{"formula": "molybdenum disilicide", "sg": "I4/mmm, tetragonal", "case": "suspended 2.04 nm diameter [100]-oriented nanowire, Mo26Si52 per period, 78 atoms in total", "xc": "r2SCAN meta-GGA", "remark": "this method missed its lab check on elements' work functions; magnetic here, unlike the bulk, perhaps spuriously", "work function [eV]": 4.55}